Simulation summary

At the rVV10 level, CdI2-type SiS2 (space group P-3m1) (+1.5% biaxial strain in the (0001) plane) shows a lowest zone-centre optic mode frequency (negative when imaginary) of 219.8 cm⁻¹.
According to HSE06+D3(BJ), Ge<sub>3</sub>Ga<sub>3</sub>Sb<sub>3</sub>SeS<sub>2</sub> (space group P31m) ([11-20] axis strained uniaxially by +2%) has a computed band gap E<sub>g</sub> of 0.66 eV.
According to LAK, ordered AlAs<sub>0.25</sub>Sb<sub>0.75</sub> (space group P3m1) has an electron band mass of 0.16 mₑ.
According to PBEsol, In<sub>2</sub>GaSbAs<sub>2</sub> (space group I-4m2) has a V/N of 28.3 A^3/atom.